HSE06 hybrid DFT predicts that Ag₂HgSiSeTe₃ (Cm, No. 8) has a theoretical band gap E_g of 0.86 eV.

r2SCAN meta-GGA predicts that MgAg₂Zn₃ (P6/mmm, No. 191) (on the lattice of MgPd2Zn3) has a N(E) within ~0.2 eV of E_F of 0.259 states/eV per atom, a ħω_p (directional average) of 6.930 eV, a Drude ħω_p (ab-plane component) of 6.369 eV, a Drude plasma energy ħω_p along the c axis of 7.933 eV, a bulk resistivity × MFP, directional mean of 11.50 10⁻¹⁶ Ω m² and an ab-plane ρ × λ of 12.88 10⁻¹⁶ Ω m².

DFT-LDA predicts that NaGaGeO4 (I-4) (remark: doubtful: it relaxed to a cell whose proportions differ from the given one's by over 8%) has an elastic stiffness constant C44 of 29.16 GPa, a Poisson's ratio (Voigt–Reuss–Hill average) of 0.306, a polycrystalline longitudinal elastic wave velocity v_l of 4.211 km/s, a speed of sound (shear waves, polycrystal) of 2.225 km/s and a Debye temperature (elastic) of 311.2 K.

HSE06 hybrid DFT gives TaPd₆Zn (P4/mmm, No. 123) a N(E) within ~0.2 eV of E_F of 0.213 states/eV per atom.

DFT (PBEsol) gives BaSr3Zn4O8 (Pm) an electron band mass of 0.31 mₑ.

DFT (PBEsol) predicts that BaHN (I4mm, No. 107) has a hole effective mass m_h* harmonically averaged over directions of 0.709 mₑ, a G_VRH of 19.39 GPa, a Young's modulus E in the Hill approximation of 51.67 GPa, an elastic stiffness constant C11 of 96.46 GPa and an elastic stiffness constant C12 of 27.62 GPa.

DFT (PBEsol) predicts that KAg₂SbCl₆ (R-3, No. 148) has a heat of formation of -0.95 eV/atom.

r2SCAN meta-GGA gives Mg4SSeTe2 (P3m1) (remark: without LO-TO splitting) a maximum zone-center phonon frequency (no LO-TO splitting) of 366 cm^-1.

DFT (PBEsol) gives Ca₂GeAl (Cmcm, No. 63) a heat of formation of -0.47 eV/atom.

r²SCAN+D4 predicts that La₂AlTe (Cmcm, No. 63) has a N(E) within ~0.2 eV of E_F of 0.692 states/eV per atom.

r2SCAN meta-GGA predicts that PbSi3CGe3 (Amm2) (+2.25% biaxial strain in the (010) plane) (remark: without LO-TO splitting) has a maximum zone-center phonon frequency (no LO-TO splitting) of 598 cm^-1.

r²SCANh gives LiAlS2 (P-4m2) a theoretical band gap E_g of 4.33 eV.